Simulation summary

cubic Pd7Sn [Fm-3m] by the RPA on formation and cohesion (on r²SCAN's orbitals) (remark: from white Sn) => energy of formation from the elements within the RPA -0.329 eV atom⁻¹
orthorhombic Ti2ZnN [Cmcm] by the RPA on formation and cohesion (on r²SCAN's orbitals) (remark: from hcp Ti) => energy of formation from the elements within the RPA -1.05 eV atom⁻¹
orthorhombic Rb2Te2 [Pbam] by the RPA on formation and cohesion (on r²SCAN's orbitals) => energy of formation from the elements within the RPA -1.04 eV atom⁻¹
rhombohedral barium hexafluorosilicate [R-3m] by the RPA on formation and cohesion (on r²SCAN's orbitals) => energy of formation from the elements within the RPA -3.78 eV atom⁻¹, cohesive energy E_coh from ACFDT-RPA 5.11 eV atom⁻¹ [expt.: formation enthalpy -2952 kJ/mol]
monoclinic Sc2Ti2O7 [C2/m] by the RPA on formation and cohesion (on r²SCAN's orbitals) (remark: from hcp Ti) => energy of formation from the elements within the RPA -3.48 eV atom⁻¹
tetragonal In2AlAs3 [I-4m2] by the RPA on formation and cohesion (on r²SCAN's orbitals) (remark: from fcc In and grey As) => energy of formation from the elements within the RPA -0.42 eV atom⁻¹
tetragonal ordered Hf0.25Zr0.75O2 [I-42m] by the RPA on formation and cohesion (on r²SCAN's orbitals) (remark: from hcp Zr) => energy of formation from the elements within the RPA -3.68 eV atom⁻¹
orthorhombic NaRhPb2 [Cmcm] by the RPA on formation and cohesion (on r²SCAN's orbitals) => energy of formation from the elements within the RPA -0.13 eV atom⁻¹, cohesive energy E_coh from ACFDT-RPA 3.30 eV atom⁻¹
hexagonal MgTi2B6 [P6/mmm] by the RPA on formation and cohesion (on r²SCAN's orbitals) (remark: from hcp Ti) => energy of formation from the elements within the RPA -0.749 eV atom⁻¹
AlSiCN [Pmm2] by the RPA on formation and cohesion (on r²SCAN's orbitals) => energy of formation from the elements within the RPA -0.79 eV atom⁻¹, cohesive energy E_coh from ACFDT-RPA 5.68 eV atom⁻¹
tetragonal CaCo2Ge2 [I4/mmm] by the RPA on formation and cohesion (on r²SCAN's orbitals) (remark: from ferromagnetic hcp Co) => energy of formation from the elements within the RPA -0.41 eV atom⁻¹
tetragonal Ra2HCl2F [P4/nmm] by the RPA on formation and cohesion (on r²SCAN's orbitals) => energy of formation from the elements within the RPA -2.64 eV atom⁻¹, cohesive energy E_coh from ACFDT-RPA 4.00 eV atom⁻¹
rock-salt BaTe [Fm-3m] by the RPA on formation and cohesion (on r²SCAN's orbitals) => energy of formation from the elements within the RPA -2.10 eV atom⁻¹, cohesive energy E_coh from ACFDT-RPA 4.10 eV atom⁻¹ [expt.: formation enthalpy -266 kJ/mol (NaCl type (B1), 298 K), cohesive energy 707 kJ/mol (heats of formation)]
cubic Cd2TiO4 [Fd-3m] by the RPA on formation and cohesion (on r²SCAN's orbitals) (remark: from hcp Ti) => energy of formation from the elements within the RPA -2.06 eV atom⁻¹
L21 Co2HfAl by the RPA on formation and cohesion (on r²SCAN's orbitals) (remark: from ferromagnetic hcp Co) => energy of formation from the elements within the RPA -0.448 eV atom⁻¹
tetragonal LiCuIn2Se4 [I-4] by the RPA on formation and cohesion (on r²SCAN's orbitals) (remark: from fcc In) => energy of formation from the elements within the RPA -0.796 eV atom⁻¹
orthorhombic Mg2AsN3 [Cmc21] by the RPA on formation and cohesion (on r²SCAN's orbitals) (remark: from grey As) => energy of formation from the elements within the RPA -0.66 eV atom⁻¹
tetragonal CoGa2 [I4/mcm] by the RPA on formation and cohesion (on r²SCAN's orbitals) (remark: from ferromagnetic hcp Co) => energy of formation from the elements within the RPA -0.144 eV atom⁻¹
SrCa2Sb2 [P-3m1] by the RPA on formation and cohesion (on r²SCAN's orbitals) => energy of formation from the elements within the RPA -1.18 eV atom⁻¹, cohesive energy E_coh from ACFDT-RPA 3.20 eV atom⁻¹
orthorhombic LaIn5 [Cmmm] by the RPA on formation and cohesion (on r²SCAN's orbitals) (remark: from fcc In) => energy of formation from the elements within the RPA -0.31 eV atom⁻¹
Bi2In2Te5 [P-3m1] by the RPA on formation and cohesion (on r²SCAN's orbitals) (remark: from fcc In) => energy of formation from the elements within the RPA -0.228 eV atom⁻¹
monoclinic TiNb2C3 [C2/m] by the RPA on formation and cohesion (on r²SCAN's orbitals) (remark: from hcp Ti) => energy of formation from the elements within the RPA -0.78 eV atom⁻¹
MgTiN2 [R-3m] by the RPA on formation and cohesion (on r²SCAN's orbitals) (remark: from hcp Ti) => energy of formation from the elements within the RPA -1.44 eV atom⁻¹
tetragonal LaRhPdGe2 [P4/nmm] by the RPA on formation and cohesion (on r²SCAN's orbitals) => energy of formation from the elements within the RPA -0.868 eV atom⁻¹